First-principles data

crystal, symmetry, method, mean interband ε2 from 800 to 2500 nm
Co2AuGe4, R-3m, r²SCAN, 25
SrRh6GeSb3, P-6m2, r²SCAN, 25
PtAg6Au5, Immm, r²SCAN, 26
La2MgCoAl, P4/mmm, r²SCAN, 45
LaInGa, P3m1, r²SCAN, 22
Y2InGe, P21/m, r²SCAN, 18
In2Se (indium(I) selenide), I41/amd, r2SCAN+rVV10, 21
YIrPdGe2, I-4m2, r²SCAN, 36
Mg5Pd6Bi, Cmmm, r²SCAN, 37
Mo4InGaC2, P-6m2, r²SCAN, 34
CaMn2Ga9, P6/mmm, r²SCAN, 41
RuIr5, P4/mmm, r²SCAN, 50